Simulation summary

HISS gives uranic oxide in P6/mmm, hexagonal an onset of strong absorption (10 per μm) of 3.635 eV, a reflectance at 589 nm of 21.81 %, a refractive index at 589 nm of 2.752, an extinction coefficient at 589 nm of 0.000, a refractive index at 193 nm of 1.650 and an extinction coefficient at 193 nm of 1.302.
WC gives CsIBr6 in C2/m (remark: doubtful) a hole mass (harmonic mean over directions) of 0.407 m_e.
DD-RSH-CAM predicts that Mn₂PbCl₆ in P3̄1m, trigonal has a magnetic moment of 1.11 μB per atom.
DFT-r2SCAN predicts that Pb₂STe in R3m, rhombohedral (under biaxial strain of +1% in the (0001) plane) has a strain normal to the (0001) plane of -1.050 %.
DFT-HSE06 gives Au6In2Ge in C2/m a formation energy of -0.06 eV per atom.
mBEEF predicts that RbCd₄P₂Bi in R3̄m, rhombohedral has a density of states within about 0.2 eV of the Fermi level of 0.110 states/eV per atom.
DFT-PBEsol predicts that InCoSc₂ in P4/mmm, tetragonal (remark: without LO-TO splitting) has a highest zone-center phonon of 258 cm⁻¹.
DFT-r2SCAN predicts that IrBaK₂O₄ in I4̄m2, tetragonal (under biaxial strain of +2% in the (001) plane) has a magnetic moment of 0.00 μB per atom.
DFT-PBEsol gives pyrite-type GeN₂ (under biaxial strain of -1% in the (001) plane) an electron effective mass of 0.51 electron masses.
DFT-r2SCAN predicts that Sc₂BeSiN₄ in I4̄2m, tetragonal has a volume of 11.4 Å³ per atom.
DFT-PBEsol predicts that Zr2Ti3Cr in R-3m has a magnetic moment of 0.19 μB per atom.
GW (G0W0 from PBEsol) predicts that AlPt₂Ti in Fm3̄m, cubic has a density of states within about 0.2 eV of the Fermi level of 0.685 states/eV per atom and a mean Fermi velocity of 4.696 10⁵ m/s.